{"formula": "perovskite SrTiO3 with 5 Ca for Sr in 8 formula units", "case": "one quasi-random cell, stress-free", "xc": "GGA-PBEsol", "remark": "not checked against measurements; the perovskite cell's tilts and polarity may come from its cation order", "energy relative to 0.375 perovskite SrTiO3 + 0.625 perovskite CaTiO3 [meV per formula unit]": 59.6}